First-principles data

Crystal; Symmetry; System; Functional; Remark; Result
Cu2AlBSe4; I-4, #82; excess electron self-trapped as a small polaron; r2SCAN; no self-trapped carrier was found; trapping energy E_trap 0.00 eV
BaMgO2; Cmcm, #63; Li dopant on a Mg site; r²SCAN with HSE06 band edges; further charges may be stable; "acceptor ionization energy (0/-1) 1.09 eV; transition level ε(0/-1) measured down from the CBM 3.59 eV"